Calculations on the (21-31) twin boundary in hcp ruthenium containing phosphorus impurities (1.07 solute atoms/nm²) with RPBE (remark: the same calculation in r2SCAN missed its lab check) yield a strongest-binding-site segregation energy, relative to the most stable site in bulk Ru (negative if bound) of -1.95 eV.